compound & space group & system & method & remark & result \\
\hline
Ba₃AsCl₃ & Pm3̄m & - & N12 & - & bulk modulus 29 GPa \\
CoPdNi₂N & P4/mmm & - & MACE-MPA-0 (machine-learned potential) & not the ground state & bulk modulus 197 GPa \\
AuNi₂Sn & P4/mmm & - & PET-OMat-S (machine-learned potential) & - & bulk modulus 145 GPa \\
SnVS₃Se & P3m1 & - & LDA & - & density of states within about 0.2 eV of the Fermi level 0.547 states/eV per atom; largest spin moment on one atom 0.000 μB \\
Mg₂Cd₃Se₃Te₂ & R3m & -3.6% axial strain in the [0001] direction & PBEsol & without LO-TO splitting & highest zone-center phonon 313 cm⁻¹ \\
MgBiO₃ & R3̄ & - & PBEsol & - & elastic constant C13 77.75 GPa; elastic constant C33 194.5 GPa; elastic constant C44 64.75 GPa; Poisson's ratio (Hill average) 0.274; longitudinal speed of sound in a polycrystal 5.549 km/s; transverse speed of sound in a polycrystal 3.095 km/s \\
MgZnCd2Te3Se & Cm & - & r2SCAN & - & volume 31 Å³ per atom \\
Cd2SiO4 & I-42d & on the lattice of Zn2SiO4 & r2SCAN & without LO-TO splitting & highest zone-center phonon 1033 cm⁻¹ \\